First-principles data

1. B4C [Cm], Sb replacing C, site 2a, first coordination shell 6 × B, average site–B distance 1.74 Å: r²SCAN with HSE06 band edges (remark: this method missed its lab check on levels) ZPL energy for hole capture by the -1 charge state 2.64 eV, lattice relaxation energy for hole capture by the -1 charge state 0.46 eV, mean phonon energy E_ph for capture of a hole by the -1 charge state 84 meV, lower bound on the Huang–Rhys factor S for hole capture in charge state -1 5.5, classical hole capture barrier (q = -1) 2.56 eV, luminescence band width at 300 K for capture of a hole by the defect with charge -1 0.48 eV
2. gas-phase reaction Zn(OMe)2 + NH3 → Zn(NH2)(OMe) + MeOH: ωB97M-V//PBE0-D3(BJ) (remark: not checked against measurements; the saddle lies below the separated products; the reactants first form a complex; the barrier from the reactants' complex may be much higher) one-step activation enthalpy at 298 K relative to the separated reactants -9.0 kJ/mol, one-step Gibbs free energy barrier at 298 K and 1 bar relative to the separated reactants 34 kJ/mol, one-step Gibbs free energy barrier at 500 K and 1 bar relative to the separated reactants 65 kJ/mol, one-step Gibbs free energy barrier at 700 K and 1 bar relative to the separated reactants 95 kJ/mol
3. α-quartz SiO2(0001) slab at a geminal hydroxyl coverage of 9.7 OH/nm², etch step (*O)SiF3 + MeOH(g) → *OH + SiF3(OCH3)(g) (MeOH breaking the last Si-O back bond; once the site has reacted with 1 HF), supercell cross-section 1.44 nm²: r²SCAN+rVV10 bond length d_O–H in the product for the bond formed in the reaction 0.97 Å
4. atomic H on the Si-terminated IrSi(011) surface, axes b < a < c, 1.3 H atoms/nm², most stable site: BEEF-vdW on rescaled rev-vdW-DF2 geometries (remark: the same calculation in rev-vdW-DF2 missed its lab check on pure metals) energy change per hydrogen atom adsorbed from H2 gas (negative if energy is released) -0.24 eV